First-principles data

With BLYP, we obtain for tetragonal Ge2IrLaPd (space group I-4m2, No. 119) a D(E) averaged from about 0.2 eV below to about 0.2 eV above E_F of 0.848 states/eV per atom.